According to HSE06-D3(BJ)//r2SCAN+rVV10 with a CCSD(T) cluster correction, the reaction N-H* + N-B(NH2)2* → (N)2B(NH2)* + NH3 (condensation; following N-H* + BCl3 → N-BCl2* + HCl and then N-BCl2* + NH3 → N-BCl(NH2)* + HCl and then N-BCl(NH2)* + NH3 → N-B(NH2)2* + HCl; the grafted B is bonded to one NH of the surface) on β-Si3N4(0001) with 6.0 NH2 and 6.0 NH per nm² (1.50 nm² cell) (remark: not checked against measurements) has a reaction energy to the separated products of 0.99 eV and a reaction energy with the products still adsorbed of 1.09 eV.
At the rev-vdW-DF2 level, H2 adsorbed on Mo(110) precovered with 6.2 I per nm² (1.12 nm² cell) shows a net QTAIM charge on the adsorbate of -0.14 e, an adsorption-induced work function change of -0.05 eV and a top harmonic vibrational frequency of the adsorbed species of 2666 cm^-1.
According to RPBE//rev-vdW-DF2, the reaction 2 Ni(iPr-dad)2(g) + 3 [Al(CH3)2Cl]2(g) → Ni2Al3(s) + 3/2 AlCl3(g) + 3/2 AlCl(g) + 12 CH3CCH(g) + 8 HCN(g) + 22 H2(g) (iPr-dad: 1,4-diisopropyl-1,4-diazabutadiene) (remark: this method missed its lab check, putting depositions too far uphill) has a reaction energy (electronic) of 40.71 eV, a ΔG at 200 °C with each gas at 1 bar of 7.30 eV, a ΔG at 300 °C with each gas at 1 bar of 1.58 eV and a ΔG at 400 °C with each gas at 1 bar of -4.16 eV.
According to r2SCAN on HSE06 geometries, Si on In's site next to Zn on In's site in bixbyite In2O3 in Ia-3 (charge +1, spin 1/2, on the In site with 6 O at a mean 2.19 Å and the In site with 6 O at a mean 2.19 Å, about C1 symmetry, nucleus: In with 6 O at 2.10 to 2.29 Å, 2.2 Å from the atom with the most spin) (remark: a lower, rearranged state exists) has a NQCC of ¹¹⁵In of 127 MHz and a spin density integrated over the atom's Voronoi cell of -0.003 electrons.
At the r2SCAN+rVV10 level, O-adsorbed Rh(111) (θ = 5.4 O/nm², initially adsorbate-free surface) (0.75 nm² supercell) (remark: r2SCAN+rVV10's magnetism here may be an artefact) shows an average Bader charge, before surface modification, on surface Rh atoms that receive 1 added O of -0.05 e, a mean Bader charge of surface Rh bonded to 1 added O, after modification of 0.24 e, a pre-modification average Rh–Rh back-bond distance (bonds that remain unbroken) at surface Rh sites that bind 1 added O of 2.668 Å and a mean d(Rh–Rh) of intact back bonds, post-modification, surface Rh with 1 added O of 2.686 Å.
According to r2SCAN+rVV10 on r2SCAN geometries, an Sb atom inserted into amorphous AlN (charge q = -1, EF − E_VBM = Eg/2, mean of the per-cell minimum-energy sites) (remark: not checked against measurements; a learned potential made the glass) has an insertion energy relative to bulk Sb of 3.76 eV and a solution energy relative to a free antimony atom of 0.97 eV.
According to G0W0@ωB97X-D3(BJ)//ωB97X-D3(BJ), gaseous tfac (name: the neutral radical of the trifluoroacetylacetonato ligand) (remark: not checked against measurements) has a binding energy of occupied level 19 counted down from the HOMO, degenerate levels counted once of 17.2 eV, a binding energy of occupied level 20 counted down from the HOMO, degenerate levels counted once of 17.4 eV, a binding energy of occupied level 21 counted down from the HOMO, degenerate levels counted once of 18.5 eV, a binding energy of occupied level 22 counted down from the HOMO, degenerate levels counted once of 19.5 eV, a binding energy of occupied level 23 counted down from the HOMO, degenerate levels counted once of 20.8 eV and a binding energy of occupied level 24 counted down from the HOMO, degenerate levels counted once of 21.9 eV.
According to HSE06 on r2SCAN+rVV10 geometries, 2H-MoS2 (P63/mmc) doped on the Mo site to Zr/(Zr + Mo) = 12.5% (2.3×10²¹ cm⁻³) (neutral dopants periodically arranged in the layered bulk, cell fixed to the undoped r2SCAN+rVV10 one, spin-orbit interaction omitted) (remark: not checked against measurements; its carriers are neither clearly free nor bound) has an energy separation of filled and empty bands in the doped crystal at the calculated k-points of 0.179 eV.
At the r2SCAN ΔSCF on r2SCAN+rVV10 geometries level, a C atom (in COS; bonded to O and S, and to O of the surface) of reacted COS (turned into CHO2S (with OH from the slab, on Hf)) on hydroxylated m-HfO2(-111) with terminal and bridging OH coverages of 2.3 and 2.3 nm⁻² (adsorbate coverage of 0.76 per nm²) (remark: not checked against measurements; other products may be lower) shows a C 1s CLS, initial-state component, relative to C bonded to O and S in COS(g) of 0.84 eV.
According to DD-PBE0 on HSE06 geometries, Be on C's site next to N on C's site in C in Fd-3m (charge 0, spin 1/2, about Cs symmetry, nucleus: C with 3 C at 1.50 to 1.53 Å and 1 Be at 1.64 Å, 2.7 Å from the atom with the most spin, mean of 2 alike) has an A_iso(¹³C) of 18.4 MHz, a b(¹³C) (where A∥ = a + 2b) of 8.86 MHz and a spin density integrated over the atom's Voronoi cell of 0.067 electrons.
According to RPBE//rev-vdW-DF2, CH2C(CH2)NH adspecies on the Al termination of NiAl(100) (remark: the same calculation in rev-vdW-DF2 missed its lab check) has a reaction energy to form it from the gases CH4, NH3 and H2 of 2.21 eV.
At the rev-vdW-DF2//r2SCAN+rVV10 level, the etch step *OH + *OH → *O + H2O(g) (H2O forming from OH and a neighbouring OH; once the site has reacted with 2 HF) on clean β-Ga2O3(010) surface (cell area 1.37 nm²) (remark: not checked against measurements; other bonds change too; the initial surface may have a lower form; the surface is metastable, as it has a lower form) shows a reaction energy (to the separated products, at the best site found) of 2.29 eV.
According to r²SCAN, an O atom (bonded to 4 Zn; 2.59 Å from the defect) at an O vacancy holding two H (charge 0; as two H on metals; the missing O was bonded to 4 Zn; nearest metals Zn at 1.6 Å, Zn at 2.1 Å, Zn at 2.1 Å, Zn at 2.7 Å and Zn at 3.5 Å) in gallium zinc oxide (amorphous, 1 Ga per 5 Zn) (remark: not checked against measurements; a learned potential made the glass; includes a lasting rearrangement of the glass; with the core hole its sign may differ) has an initial-state oxygen 1s core-electron binding energy minus its mean value in the film without defects of 0.06 eV and an initial-state oxygen 1s core-electron binding energy minus that of the same atom without the defect of -0.07 eV.
At the r2SCAN+rVV10 level, the reaction N-H* + ZrCp(NMe2)3 → N-Zr(C5H5)(NMe2)2* + HNMe2 (first ligand exchange) on (101) face of α-cristobalite (SiO2) bearing 4.9 NH2 per square nanometre (cell area 1.63 nm²) (remark: the surface is metastable, as it has a lower form) shows a ZPE correction to the activation energy relative to the adsorbed state of -0.11 eV, a ΔZPE (separated reactants → transition state) of -0.08 eV, a ZPE(adsorbed pre-reaction complex) − ZPE(separated reactants) of 0.02 eV and a ΔE_ZPE of reaction, separated products minus separated reactants of 0.01 eV.
According to ωB97X-V, an intermediate of the gas-phase insertion Ru(CH3)Cp(CO)2 + SiF2 → Ru(SiF2CH3)Cp(CO)2 (S = 0, new bonds formed and old bonds not yet broken) has an overall charge on the first reactant's atoms by Hirshfeld (stockholder) partitioning of 0.09 e.
According to r2SCAN+rVV10, the etch step CF4(g) → CF3 (on 1 O) + F (on 1 W) (CF4 breaking its C-F bond) on WO3(001) (monoclinic phase, bare surface) (1.08 nm² supercell) has a fluorine-carbon distance in the transition-state geometry, for the bond that breaks of 2.39 Å and a lower bound on the imaginary-mode wavenumber of the transition state of 176 cm^-1.
According to r²SCAN, the bound F–vacancy pair, with the vacancy on the Si site, in cubic NiSi2 in Fm-3m, No. 225 (F with 1 Si and 1 Ni neighbors, incl. Si vacancy formation, μ_F from HF with H2 as product, μ_Si from pure Si) (remark: not checked against measurements) has a solution energy without ZPE correction of 1.58 eV and a ZPE-corrected solution energy of 1.52 eV.
At the r2SCAN+rVV10 level, polar orthorhombic (Pca21) HfO2 with Sc on 9.38% of the cation sites and P on 9.38% of the cation sites (stress-free, one quasi-random Hf26Sc3P3O64 cell, uniform polarization reversal with oxygen crossing the cation planes, through Pbcm) shows a volume per cation at the transition state of 32.54 Å3 and a calculated Eg (at the transition state) of 4.14 eV.
At the r2SCAN+rVV10 level, a C atom (in C6H16HfN2; bonded to 2 H, N and C; one of 2 alike) of the adsorbed product of the step O-H* + O-Hf(NEtMe)3* → (O)2Hf(NEtMe)2* + HNEtMe (earlier: Hf(NEtMe)4 binds at O-H and loses NEtMe as HNEtMe) on hydroxylated monoclinic ZrO2(001) surface (7.5 bridging OH/nm²) (adsorbate coverage of 0.93 per nm²) (remark: the product may have lower forms) shows a minimum C–H bond length of 1.09 Å, a longest C–H bond of 1.10 Å, an internuclear distance of the carbon-nitrogen bond of 1.48 Å, a carbon–carbon bond length of 1.53 Å and a z coordinate relative to the highest non-hydrogen atom of the slab without adsorbate of 2.4 Å.
According to LAK on r2SCAN geometries, an O atom (bonded to 1 In and 3 Zn; 2.99 Å from the defect) at interstitial H (charge -1; as H on metal; nearest metals Zn at 1.7 Å, In at 2.0 Å, Zn at 2.7 Å, In at 2.8 Å and Zn at 2.9 Å) in amorphous In-Zn oxide (In:Zn = 1:2) (remark: such values missed their lab check; a learned potential made the glass; usually not the lowest form at this charge; includes a lasting rearrangement of the glass) has a NQCC C_Q for ¹⁷O of -2.34 MHz.
At the r²SCAN level, a Ga atom (with a share of the trapped electrons; neighbours O at 1.93, 1.98 and 1.98 Å; nearest metal In at 2.66 Å; 1.83 Å from the defect) at an O vacancy (charge 0; the missing O was bonded to 1 In and 2 Ga; nearest metals In at 1.8 Å, Ga at 1.8 Å, Ga at 3.0 Å, Ga at 3.1 Å and Ga at 3.5 Å) in indium gallium oxide (amorphous, 1 In per 5 Ga) (remark: a learned potential made the glass) shows a change in atomic-sphere s occupancy Δns (same atom, with the defect minus without) of 0.13.
According to r2SCAN on HSE06 geometries, a Zr_Al-Si_Al pair in alpha-Al2O3 (charge -1, spin 1/2, about C1 symmetry, nucleus: O with 4 Al at 1.88 to 1.97 Å, 3.42 Å from the atom with the most spin) (remark: this charge is never the stable one; in a test radical the isotropic part was over 25% off the all-electron value) has an isotropic hyperfine interaction with the oxygen-17 nucleus of -24.2 MHz and an axial component of the ¹⁷O hyperfine tensor, (A∥ − A_iso)/2 of -1.80 MHz.
According to r2SCAN+rVV10, a neutral Sb atom on N's site in clean AlN(000-1)-2×2 with Al adatoms (1.00 nm² cell) has a net atomic charge of Sb from Bader analysis, fifth atomic layer of -2.16 e.
According to r2SCAN+rVV10, tetragonal (P42/nmc) HfO2 with Eu on 18.8% of the cation sites and compensating vacancies on 4.69% of the O sites (stress-free, one quasi-random Hf26Eu6O61 cell) (remark: the tetragonal cell is distorted, and is tetragonal only on average; nearer to cubic than to tetragonal) has an effective CN of Eu of 7.4, a d_mean(Eu), bond length of 2.367 Å, an effective CN of Hf of 6.7, a d_mean(Hf), bond length of 2.135 Å, an effective CN of O of 3.4 and a d_mean(O), bond length of 2.160 Å.